formula  symmetry  system  functional  remark  result
GaAl2BP4  Amm2  -  r2SCAN meta-GGA  -  lattice constant a 3.695 Å; cell length b 7.413 Å; cell parameter along the c axis 10.62 Å
Ni3Se4O10Cl2  C2/m  -  PBEsol+DMFT  not the ground state  largest local d moment surviving at long times in the paramagnet 1.883 Bohr magnetons; max. instantaneous d moment 1.915 Bohr magnetons
Sr2RhAuN  P4/mmm  -  DFT (PBEsol)  -  volume 21.2 A^3/atom
ordered Sr1.5Ca0.5Zn  P4mm  (110) face, 5.4 Å thick  SOGGA  doubtful: it includes the strain energy of another functional's geometry  surface energy σ 0.53 J/m^2
CeMn2Si2  I4/mmm  -  DFT (PBEsol)  -  net magnetization 0.73 μB/atom
Nb8In  I4/mmm  (110) face, 20.8 Å thick  HSE06 hybrid DFT  -  calculated energy gap 0.00 eV
Mg5Ta3N8  R-3m  neutral Mg antisite on the Ta site (MgTa), supercell of 32 atoms  BEEF-vdW  -  electronic DOS in a window of about ±0.4 eV centered on the Fermi energy 0.192 states/eV per atom
ordered LaGa0.5Al2.5  Amm2  Ga-site Cd (CdGa), 1 in every 4 substituted  AM05  doubtful: it includes the strain energy of another functional's geometry  substitution energy E_sub 0.75 eV
Ir4Rh4Ni  I4/mmm  -  PET-OMat-S (machine-learned potential)  without LO-TO splitting  maximum zone-center phonon frequency (no LO-TO splitting) 220 cm-1
Sc2Al  P63/mmc  In substituting for Al, 16.7% In  r2SCAN meta-GGA  -  lattice constant a 4.916 Å; cell parameter along the c axis 6.195 Å; average bond length at the dopant site (11 nearest neighbors) 3.142 Å; change in average atomic volume 1.435 %
Sr8Sb5Te  I-4  -  HSE06 hybrid DFT  -  electronic DOS in a window of about ±0.4 eV centered on the Fermi energy 0.488 states/eV per atom
Sc5Ir3  P6_3/mcm  neutral Sc monovacancy (VSc) (8-fold site), supercell of 32 atoms  DFT (PBEsol)  -  electronic DOS in a window of about ±0.4 eV centered on the Fermi energy 0.741 states/eV per atom
LaYAg2  Fm-3m  Li substituting for Ag, 1 in 16  DFT (PBEsol)  -  electronic DOS in a window of about ±0.4 eV centered on the Fermi energy 1.001 states/eV per atom
RbKCd2As2  P-3m1  neutral K-on-Rb antisite, 24-atom supercell, referenced to the pure elements  r2SCAN meta-GGA  -  ΔEf 0.01 eV
AgAl5  P3m1  Al-site Ge (GeAl) (site 6 of 10), 1 in every 40 substituted  r2SCAN meta-GGA  -  substitution energy E_sub 0.61 eV
Zr10Ti2PdIn3  P4mm  middle pair  HSE06 hybrid DFT  -  electronic DOS in a window of about ±0.4 eV centered on the Fermi energy 0.856 states/eV per atom